Computed values

We ran PET-MAD-S 1.6+D3(BJ) (machine-learned potential) on Cs4MgCdPb2 (C2/m) and found that its bulk elastic modulus is 9 GPa.
We ran PET-OMat-S (machine-learned potential) on cubic Pu4BiN3 (Pm-3m) and found that its bulk elastic modulus is 90 GPa.
When tetragonal HfCr2In (P4/mmm) is calculated with r²SCAN (remark: not the ground state), the bulk elastic modulus is 109 GPa.
When monoclinic SnPt2O6 (C2/m) is calculated with SevenNet-l3i5+D3(BJ) (machine-learned potential), the bulk elastic modulus is 67 GPa.
We ran WC on tetragonal Li2MgSnTe4 (I-4) and found that its bulk elastic modulus is 25 GPa.
When Cr8Pt (I4/mmm) (on the lattice of V8Pt) is calculated with SevenNet-l3i5 (machine-learned potential), the bulk elastic modulus is 116 GPa.
We ran MACE-MPA-0 (machine-learned potential) on tetragonal Li2MgSnSe4 (I-4) and found that its bulk elastic modulus is 27 GPa.
When tetragonal Zr2Cu2GeSiSb2 (P-4m2) is calculated with PBEsol, the bulk elastic modulus is 115 GPa.
We ran PBEsol+D3 on monoclinic AlSCl (P21/m) and found that its bulk elastic modulus is 23 GPa.
We ran PET-OMat-S (machine-learned potential) on trigonal Cd2Cu4S5Se (P3m1) and found that its bulk elastic modulus is 66 GPa.
We ran SevenNet-0 (machine-learned potential) on tetragonal AgCdPS4 (I-4) and found that its bulk elastic modulus is 23 GPa.
When tetragonal La2Rh4CuBi3 (P-4m2) is calculated with r²SCAN, the bulk elastic modulus is 112 GPa.
We ran PET-MAD-S 1.6 (machine-learned potential) on rhombohedral TiV3C3 (R3m) and found that its bulk elastic modulus is 205 GPa.
When tetragonal In4GaP4As (I-4m2) is calculated with MACE-MPA-0 (machine-learned potential), the bulk elastic modulus is 66 GPa.
When hexagonal RbKNaAs (P63mc) (lattice parameters set to RbKNaSb values) is calculated with SOGGA, the bulk elastic modulus is 8 GPa.
When Gd2Ag2In (P4/mbm) is calculated with PET-OMat-S (machine-learned potential), the bulk elastic modulus is 58 GPa.
We ran SevenNet-l3i5 (machine-learned potential) on tetragonal Ti2FeAuCo2Al2 (P-4m2) (remark: not the ground state; doubtful: it relaxed to a cell whose proportions differ from the given one's by over 8%) and found that its bulk elastic modulus is 146 GPa.
We ran PET-MAD-S 1.6 (machine-learned potential) on GaAl2B2As5 (R3m) and found that its bulk elastic modulus is 86 GPa.
We ran r²SCAN on cubic diamond (carbon) and found that its bulk elastic modulus is 450 GPa. In experiments on it, the bulk modulus is 443 GPa (diamond, polycrystal, CVD diamond).
We ran PBEsol on orthorhombic Cu2CdSnTe4 (Aem2) and found that its bulk elastic modulus is 49 GPa.
When monoclinic ScHfFeGe2 (C2/m) is calculated with MACE-MPA-0 (machine-learned potential), the bulk elastic modulus is 124 GPa.
When VRhCoNi (Pmmm) is calculated with MACE-MPA-0 (machine-learned potential), the bulk elastic modulus is 241 GPa.
When orthorhombic Sr2HfS4 (Pbam) is calculated with PBEsol, the bulk elastic modulus is 58 GPa.
We ran EAM (force field) on tetragonal Ni4Cu5 (I4/mmm) and found that its bulk elastic modulus is 132 GPa.
When trigonal V2MoO6 (P-31m) is calculated with MACE-MPA-0 (machine-learned potential), the bulk elastic modulus is 171 GPa.
When rhombohedral Hf5Al2C3 (R-3m) is calculated with MACE-MPA-0 (machine-learned potential), the bulk elastic modulus is 163 GPa.
When hexagonal CaLa2Zn6 (P6/mmm) is calculated with PET-OMat-S (machine-learned potential), the bulk elastic modulus is 45 GPa.
When monoclinic Rh4CuNiAl6 (C2/m) is calculated with HSE06, the bulk elastic modulus is 187 GPa.
We ran BEEF-vdW on monoclinic cesium uranyl bromide (C2/m) and found that its bulk elastic modulus is 11 GPa.
When rhombohedral ZnSc2O (R-3m) is calculated with HSE12, the bulk elastic modulus is 109 GPa.
We ran MACE-MPA-0 (machine-learned potential) on rhombohedral Ni2AuAl4 (R-3m) and found that its bulk elastic modulus is 102 GPa.
We ran r²SCAN on tetragonal Ni8Cd (I4/mmm) and found that its bulk elastic modulus is 186 GPa.